PBEsol+SOC gives diiron silicide (space group P3̄m1) (collinear AFM, moments changing sign from one (112̄0) plane to the next) (remark: doubtful: a label or description may not fit the structure that was computed) a total magnetic moment per atom of 0.00 μB per atom.